DFT results

PET-MAD-S 1.6 (machine-learned potential) run on ordered WSi0.5Ge1.5 (Amm2) finished: Hill-averaged shear modulus GH = 145.2 GPa, modulus of elasticity (Hill average) = 344.3 GPa, Poisson's ratio νH in the Hill approximation = 0.185, longitudinal sound velocity vl (polycrystalline) = 5.686 km s⁻¹, transverse sound velocity vt of the polycrystalline aggregate = 3.533 km s⁻¹, Debye temperature ΘD from the average sound velocity = 474.4 K